DFT results

[PBE0-D3(BJ)/SMD//B3LYP-D4] the aqueous cleavage of the Si-O bond of Si(OH)2F-OSiH3 (a cluster model of SiO2) by HF with HCl, 3 further explicit waters, etchant at 1 mol/L, its parts already together, associative path (remark: this method missed its lab check): Gibbs free energy barrier at 25 °C (largest rise from the reactants or any preceding minimum) = 48.9 kJ mol⁻¹, base-10 logarithm of the per-bond Eyring rate in s⁻¹ at 25 °C and a pre-associated etchant concentration of 1 mol L⁻¹ = 4.2
[LC-ωPBE-D3(BJ)/SMD//B3LYP-D4] Si-Cl bond cleavage in Si(SiH3)3-Cl (cluster model of halogen-etched Si) by aqueous OH⁻, 3 additional explicit water molecules, 1 M etchant, direct pathway without adduct formation (remark: this method missed its lab check; rough, as its top isn't a saddle): Gibbs free energy barrier at 25 °C (largest rise from the reactants or any preceding minimum) = 45.9 kJ mol⁻¹, lg(k/s⁻¹) per bond from Eyring theory at 25 °C and c(etchant) = 1 mol/L = 4.8
[PBE0-D3(BJ)/SMD//B3LYP-D4] aqueous cleavage of the Si-O bond of Si(OSi(OH)3)F2-OSi(OH)3 (a cluster model of SiO2) by OH⁻, associative pathway, 3 additional explicit waters, etchant concentration 1 mol/L (remark: this method missed its lab check): Gibbs free energy barrier at 25 °C (largest rise from the reactants or any preceding minimum) = 49.1 kJ mol⁻¹, lg(k/s⁻¹) per bond from Eyring theory at 25 °C and c(etchant) = 1 mol/L = 4.2
[ωB97M-V/SMD//B3LYP-D4] the aqueous cleavage of the Si-O bond of Si(OH)-O at a corner of the cage Si4O6, whose other corners bear H (a cluster model of SiO2) by acid hydrolysis with H3O⁺, 3 further explicit waters, etchant at 1 mol/L, associative path (remark: this method missed its lab check; probably too high, as the hydronium must stay beside the bond): Gibbs free energy barrier at 25 °C (largest rise from the reactants or any preceding minimum) = 67.9 kJ mol⁻¹, lg(k/s⁻¹) per bond from Eyring theory at 25 °C and c(etchant) = 1 mol/L = 0.9, Eyring log(k2/M⁻¹ s⁻¹) per bond at 25 °C and infinite dilution = 0.9
[ωB97M-V/C-PCM//B3LYP-D4] aqueous cleavage of the Si-O bond of Si(CH3)3-OSi(OH)3 (a cluster model of a silylated oxide or low-k film) by water (helped by HF), 3 additional explicit water molecules, 1 M etchant, direct pathway without adduct formation (remark: this method missed its lab check): Gibbs free energy barrier at 25 °C (largest rise from the reactants or any preceding minimum) = 117.8 kJ mol⁻¹, lg(k/s⁻¹) per bond from Eyring theory at 25 °C and c(etchant) = 1 mol/L = -7.9
[LC-ωPBE-D3(BJ)/SMD//B3LYP-D4] aqueous hydrolysis of the silicon–nitrogen bond by H2O in silicon nitride modeled as the Si(NHSiH3)2(NH2)-NH2 cluster, model with 3 extra explicit waters, reacting associatively in pure water (remark: this method missed its lab check; ωB97M-V's Si-N barriers are far below those from measured etch rates): Gibbs free energy barrier at 25 °C (largest rise from the reactants or any preceding minimum) = 76.8 kJ mol⁻¹, base-10 logarithm of the per-bond Eyring rate (s⁻¹) in neat water at 25 °C = -0.7
[r²SCAN-D4/SMD//B3LYP-D4] Si-N cleavage reaction in silicon nitride wet etching by aqueous H2F3⁻ (model cluster Si(NH2)3-NHSiH3), associative pathway, 3 additional explicit waters, etchant concentration 1 mol/L (remark: this method missed its lab check; probably overstates the barrier, as another protonated group would leave first; ωB97M-V's Si-N barriers are far below those from measured etch rates): Gibbs free energy barrier at 25 °C (largest rise from the reactants or any preceding minimum) = 34.6 kJ mol⁻¹, lg(k/s⁻¹) per bond from Eyring theory at 25 °C and c(etchant) = 1 mol/L = 6.7
[ωB97M-V/C-PCM//B3LYP-D4] the aqueous oxidation of the Si-Si bond of Si(OH)3-SiH3 (a cluster model of silicon) by Br2, 3 further explicit waters, etchant at 1 mol/L, one-step oxidation (remark: this method missed its lab check): Gibbs free energy barrier at 25 °C (largest rise from the reactants or any preceding minimum) = 82.2 kJ mol⁻¹, lg(k/s⁻¹) per bond from Eyring theory at 25 °C and c(etchant) = 1 mol/L = -1.6
[ωB97M-V/SMD//B3LYP-D4] H3O⁺-assisted cleavage of the In–O bond by HF in water for the In(OH)2(H2O)-OIn(OH)2(H2O) cluster model of In2O3, +3 explicit H2O, 1 M etchant in already associated form, alternative to the lowest route found, entering ligand binds the metal first (remark: this method missed its lab check; the metal has fewer neighbors than in many solids, so may react far more easily than its film; the metal may hold too few waters; ωB97M-V's barriers on metals are below measured ones; forms with a further bridge, which can be much lower, were left out): Gibbs free energy barrier at 25 °C (largest rise from the reactants or any preceding minimum) = 64.7 kJ mol⁻¹
[DLPNO-CCSD(T)/CBS//B3LYP-D4 plus ωB97M-V/SMD solvation] hydrolytic cleavage in water, aided by HF, of the silicon–fluorine bond of fluorinated SiO2 modeled as a Si(OSiH3)(OH)2–F cluster, associative pathway, 3 additional explicit waters, etchant concentration 1 mol/L (remark: this method missed its lab check): Gibbs free energy barrier at 25 °C (largest rise from the reactants or any preceding minimum) = 89.1 kJ mol⁻¹, lg(k/s⁻¹) per bond from Eyring theory at 25 °C and c(etchant) = 1 mol/L = -2.8
[ωB97M-V/C-PCM//B3LYP-D4] the aqueous cleavage of the Si-O bond of Si(OSiH3)2(OH)-OSiH3 (a cluster model of SiO2) by HF with H3PO4, 3 further explicit waters, etchant at 1 mol/L, its parts already together, associative path (remark: this method missed its lab check): Gibbs free energy barrier at 25 °C (largest rise from the reactants or any preceding minimum) = 68.3 kJ mol⁻¹, base-10 logarithm of the per-bond Eyring rate in s⁻¹ at 25 °C and a pre-associated etchant concentration of 1 mol L⁻¹ = 0.8
[ωB97M-V/SMD//B3LYP-D4] aqueous cleavage of the Si-N bond of SiF3-NHSiH3 (a cluster model of silicon nitride) by water (helped by NH4⁺), associative pathway, 3 additional explicit waters, etchant concentration 1 mol/L (remark: this method missed its lab check; ωB97M-V's Si-N barriers are far below those from measured etch rates): Gibbs free energy barrier at 25 °C (largest rise from the reactants or any preceding minimum) = 31.5 kJ mol⁻¹, lg(k/s⁻¹) per bond from Eyring theory at 25 °C and c(etchant) = 1 mol/L = 7.3, Eyring log(k2/M⁻¹ s⁻¹) per bond at 25 °C and infinite dilution = 7.3